At the r²SCAN level, monoclinic PbK2RbF8 [P2/m] shows a nearest neighbours (F–F) of 1.98 Å, a nearest neighbours (Pb–F) of 2.07 Å, a nearest neighbours (K–F) of 2.60 Å and a nearest neighbours (Rb–F) of 2.84 Å.

According to r²SCAN, orthorhombic Ga3Co2Ca [Cmcm] has a nearest neighbours (Co–Ga) of 2.40 Å and a nearest neighbours (Ca–Ga) of 3.15 Å.